{"compound": "TiWO5", "space_group": "No. 31", "method": "PBE", "calculated VBM–CBM gap [eV]": 0.9}